Formula & Symmetry & measured & Functional & Rigidity modulus [GPa] & Tensile modulus [GPa] \\
\hline
Te2Se & P6_3mc, #186 & - & r²SCAN & 11 & 28 \\
Ca4SbBr5 & Cmmm, #65 & - & r2SCAN+rVV10 & 15 & 38 \\
W2V2TaSi10 & I4/mmm, #139 & - & r²SCAN & 177 & 414 \\
PbNb2O6 (lead niobate) & C2/c, #15 & PbNb2O6 (phase not stated): Young's modulus 34 GPa (ceramic) & r2SCAN+rVV10 & 57 & 146 \\
IrMn3Nb2 & P6_3/mmc, #194 & - & r²SCAN & 104 & 259 \\
BaSF & C2/m, #12 & - & r2SCAN+rVV10 & 25 & 64 \\
Sb2S & P-3m1, #164 & - & r2SCAN+D4 & 20 & 50 \\
Pd6NbMg & P4/mmm, #123 & - & r²SCAN & 73 & 193 \\